Computed values

[scalar-relativistic r2SCAN] two-atom system of uncharged H and K in free space, lowest electronic state found, relative to the separated-atom limit (remark: not checked against measurements): interatomic potential at 1.2 Å = 3.758 eV, interatomic potential at 1.3 Å = 2.255 eV, interatomic potential at 1.4 Å = 1.100 eV, interatomic potential at 1.5 Å = 0.216 eV, interatomic potential at 1.6 Å = -0.450 eV, interatomic potential at 1.8 Å = -1.294 eV
[scalar-relativistic PBE0] two-atom system of uncharged La and Tl in free space, lowest electronic state found, relative to the separated-atom limit (remark: not checked against measurements): interatomic potential at 0.9 Å = 586.5 eV, interatomic potential at 1 Å = 370.2 eV, interatomic potential at 1.1 Å = 237.4 eV
[scalar-relativistic r2SCAN] two-atom system of uncharged O and Se in free space, lowest electronic state found, relative to the separated-atom limit (remark: not checked against measurements): interatomic potential at 0.45 Å = 763.3 eV, interatomic potential at 0.5 Å = 560.3 eV, interatomic potential at 0.6 Å = 321.3 eV, interatomic potential at 0.7 Å = 193.6 eV, interatomic potential at 0.8 Å = 114.2 eV, interatomic potential at 0.9 Å = 64.33 eV
[scalar-relativistic PBE0] two-atom system of uncharged He and Xe in free space, lowest electronic state found, relative to the separated-atom limit (remark: the same calculation in r2SCAN missed its lab check on noble gases' repulsion below 80 eV): interatomic potential at 2.4 Å = 0.416 eV, interatomic potential at 2.6 Å = 0.204 eV, interatomic potential at 2.8 Å = 0.096 eV, interatomic potential at 3 Å = 0.043 eV, interatomic potential at 3.25 Å = 0.013 eV